Crystal; Symmetry; Case; Functional; Remark; Change in total magnetization [μ_B]
Nb3Au2; I4/mmm; neutral Nb vacancy, site 4e at 0 0 0.4, Nb-rich; r2SCAN; ends as Au on Nb's site beside a vacancy of Au; 0.0
Hf2Ag; I4/mmm, tetragonal; neutral hafnium vacancy defect, Hf-rich chemical potentials; r2SCAN; ends as Ag on Hf's site beside a vacancy of Ag; 0.0
Ti2V2C3; C2/m; neutral Ti vacancy, Ti-rich; r2SCAN; ends as V on Ti's site beside a vacancy of V; 0.0
Sc3MnAl3Si2; P-62m, hexagonal; neutral aluminum vacancy defect, Al-rich chemical potentials; r2SCAN; ends as Mn on Al's site beside a vacancy of Mn; 1
Ga2GeO4; Ama2, orthorhombic; neutral gallium vacancy defect, Ga-rich chemical potentials; r2SCAN; ends as Ge on Ga's site beside a vacancy of Ge; 1
Co2NiIrAl4; R-3m, rhombohedral; neutral iridium vacancy defect, Ir-rich chemical potentials; r2SCAN; ends as Co on Ir's site beside a vacancy of Co; 2.1
6H-perovskite Ba3InRu2O9; -; neutral ruthenium vacancy defect, Ru-rich chemical potentials; r2SCAN; ends as In on Ru's site beside a vacancy of In; 2
Bi3IrO7; P-1, triclinic; neutral iridium vacancy defect, 1b lattice site, (x, y, z) = (0, 0, 0.5), Ir-rich chemical potential limit; r2SCAN; ends as Bi on Ir's site beside a vacancy of Bi; 1.2
Ag2HgSiSe4; I-42m, tetragonal; neutral mercury vacancy defect, Hg-rich chemical potentials; r2SCAN+rVV10; ends as Ag on Hg's site beside a vacancy of Ag; 0.0
MgHg2Cd2Se5; I-4m2, tetragonal; neutral magnesium vacancy defect, Mg-rich chemical potentials; r2SCAN+rVV10; ends as Cd on Mg's site, 4.2 Å from a vacancy of Cd; 0.0
Ni3PtSi4; P21/m; neutral Pt vacancy, Pt-rich; r2SCAN; ends as Ni on Pt's site, 4.4 Å from a vacancy of Ni; 0.0
Heusler Pd2HfAl; Fm-3m, cubic; neutral aluminum vacancy defect, Al-rich chemical potentials; r2SCAN; ends as Pd on Al's site beside a vacancy of Pd; 0.0
CuPt-ordered InAs0.5P0.5; R3m, rhombohedral; neutral indium vacancy defect, Wyckoff position 3a at (0, 0, 0), In-rich limit; r2SCAN+rVV10; ends as As on In's site beside a vacancy of As; 0.9
BeCdSn2P4; I-4; neutral Cd vacancy, Cd-rich; r2SCAN; ends as Be on Cd's site beside a vacancy of Be; 0.0
LaScSi; I4/mmm, tetragonal; neutral lanthanum vacancy defect, La-rich chemical potentials; r2SCAN; ends as Sc on La's site beside a vacancy of Sc; -3.2
YSc4Al5; P4/mmm, tetragonal; neutral yttrium vacancy defect, Y-rich chemical potentials; r2SCAN; ends as Sc on Y's site beside a vacancy of Sc; 0.0